Computed values

r2SCAN meta-GGA run on Cr2CoSe4 (C2/m) finished: formation energy = -0.68 eV/atom